First-principles data

crystal & space group & case & method & remark & net magnetic moment μ [μB per atom] \\
\hline
trigonal Fe2In2STe3 & P3m1, #156 & - & HLE17 & - & 0.79 \\
CoSn & Pm-3m & - & DFT-HSE06 & - & 0.53 \\
monoclinic Ni7Mn3 & C2/m, #12 & - & DFT-PBEsol & not the ground state & 1.26 \\
hexagonal DySH & P-6m2, #187 & - & SCAN+rVV10 & - & 1.67 \\
tetragonal Mn2VGe & P4/mmm, #123 & with the lattice vectors of VMn2Si & DFT (LDA) & - & 0.17 \\
cubic GaNiCr4S8 & F-43m, #216 & - & vdW-DF & - & 0.77 \\
monoclinic Co7Ta2 & C2/m, #12 & with the lattice vectors of Hf2Co7 & DFT-PBEsol & - & 0.73 \\
SrReF6 & R-3m & on the lattice of BaReF6 & DFT-HSE06 & - & 0.38 \\
monoclinic CoFe4Mn3 & P2/m, #10 & at 5 gigapascals & DFT-PBEsol & - & 1.62 \\
marcasite-type CoN2 & - & - & DFT-HSE06 & - & 0.17 \\
cubic Fe3Nb & Pm-3m, #221 & with the lattice vectors of VFe3 & r²SCAN+SOC & - & 0.77 \\
tetragonal Cr2V5Ti & I4/mmm, #139 & with the lattice vectors of TiV5W2 & r²SCAN+rVV10 & doubtful & 0.19 \\